Formula; Case; Functional; Remark; Si segregation energy relative to the slab centre (negative if favourable) [eV per Si]
a free-standing (101) film of 6 cation layers cut from tetragonal (P42/nmc) ZrO2; indexed on a 3.6 × 3.6 × 5.2 Å cell, 1×2 cell, bare, doped with 1 Si for Zr per 91 Å² cell, dopants in the outermost cation layer; r2SCAN on r2SCAN+rVV10 geometries; the same calculation in r2SCAN+rVV10 missed its lab check; -0.279
a free-standing (001) film of 6 cation layers cut from antipolar orthorhombic (Pbca) HfO2; indexed on a 10.0 × 5.2 × 5.0 Å cell, bare, doped with 1 Si for Hf per 52 Å² cell, dopants in the second cation layer; LDA on r2SCAN+rVV10 geometries; "the same calculation in r2SCAN+rVV10 missed its lab check; includes a lasting rearrangement of the host"; -1.841